With hybrid DFT (HSE06), we obtain for an Al atom (bonded to 3 N at 1.85 Å; 2.1 Å from the defect's centre; 1.4 Å into the Al0.25Ga0.75N from the interface at the Ga face (0001) of GaN) at an N vacancy (charge +1; 3.5 Å into the Al0.25Ga0.75N from the interface at the Ga face (0001) of GaN) in a stack of pseudomorphic Al0.25Ga0.75N on GaN(0001) (remark: one small model of the interface; the alloy is an ordered stand-in) a ground-state IAO charge of Al of 1.00 e.